DFT results

Formula  Symmetry  Theory  Result
KAg<sub>2</sub>Br<sub>4</sub>  C2/c, #15  r2SCAN+rVV10  formation energy from the elements -0.8 eV per atom
TaPt<sub>8</sub>Ga<sub>2</sub>  C2/m, #12  r²SCAN  Ta 5d orbital occupancy per atom 3.7; band center ε_5d − E<sub>F</sub> of occupied Ta states -3.66 eV; Pt 5d orbital occupancy per atom 9.0; band center ε_5d − E<sub>F</sub> of occupied Pt states -3.44 eV; Ga 4s orbital occupancy per atom 1.1; band center ε_4s − E<sub>F</sub> of occupied Ga states -7.62 eV
Ti<sub>6</sub>Cr<sub>7</sub>  R-3m, #166  r²SCAN  bulk modulus B<sub>0</sub> 149 GPa
Ba<sub>4</sub>Lu<sub>6</sub>O<sub>13</sub>  Iba2, #45  r²SCAN  second-order elastic constant C<sub>11</sub> 195 GPa; second-order elastic constant C<sub>12</sub> 71.3 GPa; second-order elastic constant C<sub>13</sub> 59.0 GPa; second-order elastic constant C<sub>22</sub> 180 GPa; second-order elastic constant C<sub>23</sub> 69.1 GPa; second-order elastic constant C<sub>33</sub> 190 GPa
BaLaAgSeS<sub>2</sub>  Cmcm, #63  r2SCAN+rVV10  energy separation between the two highest valence bands 0.00 eV
Ti2NbIn  P4/mmm  r²SCAN  Ti 3d orbital occupancy per atom 2.8; band center ε_3d − E<sub>F</sub> of occupied Ti states -1.16 eV; Nb 4d orbital occupancy per atom 4.5; band center ε_4d − E<sub>F</sub> of occupied Nb states -1.37 eV; In 5s orbital occupancy per atom 1.2; band center ε_5s − E<sub>F</sub> of occupied In states -5.92 eV
TcAl<sub>12</sub>  Im-3, #204  r²SCAN  shortest Tc–Al bond length 2.69 Å
Sr2Cu3GaAl4  P-4m2  r²SCAN  bare intraband plasma frequency ħω_p 5.11 eV; minimum principal-axis bare plasma energy ħω_p,min 3.67 eV; energy of the lowest-lying plasmon 12.81 eV; Q<sub>LSP</sub> (−ε′/ε″) at 633 nm 0.33; solar energy absorption of an opaque layer 33 %; daylight transmission at 10 nm thickness 28 %
Sr<sub>3</sub>In<sub>2</sub>N<sub>4</sub>  C2/c, #15  r²SCAN  volume 18 Å³ per atom
AgGa<sub>8</sub>Al<sub>2</sub>  P4/mmm, #123  r²SCAN  average atomic basin volume of silver from Bader analysis 21.2 Å^3; average atomic basin volume of gallium from Bader analysis 18.3 Å^3; average atomic basin volume of aluminum from Bader analysis 13.8 Å^3
Y5In2As  I4/mcm  r²SCAN  electron count per formula unit in the interstitial region 0.25
Pt<sub>2</sub>Zn<sub>3</sub>Sn<sub>2</sub>  P6<sub>3</sub>/mmc, #194  r²SCAN  Pt 5d orbital occupancy per atom 9.2; band center ε_5d − E<sub>F</sub> of occupied Pt states -3.91 eV; Zn 3d orbital occupancy per atom 10; band center ε_3d − E<sub>F</sub> of occupied Zn states -7.67 eV; Sn 5s orbital occupancy per atom 1.5; band center ε_5s − E<sub>F</sub> of occupied Sn states -7.69 eV
Am<sub>4</sub>Pd<sub>3</sub>Au  Pmm2, #25  r²SCAN  volume 25 Å³ per atom
Ti3Ni7As4  C2/m  r²SCAN  As 4p orbital occupancy per atom 3.9; band center ε_4p − E<sub>F</sub> of occupied As states -5.22 eV
Sr<sub>2</sub>PdZnN  P2<sub>1</sub>/m, #11  r²SCAN  imaginary part of the dielectric constant due to interband transitions at 3 eV 7.9; imaginary part of the dielectric constant due to interband transitions at 5 eV 3.3
DyCu3S3  No. 148  r²SCAN  Dy 5d orbital occupancy per atom 2.1; Cu 3d orbital occupancy per atom 9.7; occupied Cu 3d band center relative to the valence band maximum -2.37 eV; S 3p orbital occupancy per atom 4.9; occupied S 3p band center relative to the valence band maximum -4.37 eV